Calculations on an indium substitutional on zinc (In_Zn) in rhombohedral MgO8Sc4Zn [R3m] (1/4 substitution) with PBEsol yield a net spin moment of the cell of 0.926 μB and a largest spin moment on one atom of 0.144 μB. Calculations on a neutral vacant cesium site (Va_Cs) in tetragonal Cl5Cs2Ni [I4mm] (calculated in a cell of 32 atoms) with r²SCAN yield a net spin moment of the cell of 3 μB and a largest spin moment on one atom of 0.787 μB. Calculations on a neutral Np-on-Na antisite in Na4NpO5 [I4/m] (30-atom cell) with HSE06 yield a net spin moment of the cell of 9 μB. With r²SCAN, we obtain for neutral scandium on the molybdenum site (Sc_Mo) in rhombohedral CaMoO6Sc2 [R3] (calculated in a cell of 40 atoms) a net spin moment of the cell of 5 μB and a largest spin moment on one atom of 1.006 μB. Calculations on monoclinic Ag2BC11F10 [Cm] (dopants far apart) with HLE16 yield a net spin moment of the cell of 2 μB and a largest spin moment on one atom of 0.242 μB. Calculations on a neutral O vacancy (next to 1 Mn and 2 Ti) in TiMnO4 [Cccm] (36-atom cell) with PBEsol yield a net spin moment of the cell of 18 μB and a largest spin moment on one atom of 2.990 μB. With BLYP, we obtain for a niobium substitutional on selenium (Nb_Se) in tetragonal magnesium selenate [I-4] (1/8 substitution) a net spin moment of the cell of 1 μB and a largest spin moment on one atom of 0.240 μB. With r²SCAN, we obtain for Se substituting for Br (2-fold site) in RbLaTl2Br6 [R3] (16.7% Se) a net spin moment of the cell of 1 μB and a largest spin moment on one atom of 0.401 μB. With DD-RSH-CAM, we obtain for a vanadium substitutional on zirconium in monoclinic zirconium trisulfide [P21/m] (1/8 substitution) a net spin moment of the cell of 1 μB and a largest spin moment on one atom of 1.620 μB. With PBEsol, we obtain for a nitrogen substitutional on oxygen (N_O) (4-fold site) in rhombohedral O4PuSr [R-3m] (1/16 substitution) a net spin moment of the cell of 7 μB and a largest spin moment on one atom of 1.965 μB. Calculations on an oxygen substitutional on nitrogen (O_N) in orthorhombic C2CsI3N2 [Pmmn] (1/8 substitution) with PBEsol yield a net spin moment of the cell of 1 μB and a largest spin moment on one atom of 0.301 μB. With TASK, we obtain for a phosphorus substitutional on selenium (P_Se) (next to 4 Cd) in tetragonal BeCd4Se5 [I-4] (1/15 substitution) (remark: doubtful: the moment doesn't fit the electron count, so bands are partly filled on this k-mesh) a net spin moment of the cell of 0.787 μB and a largest spin moment on one atom of 0.146 μB.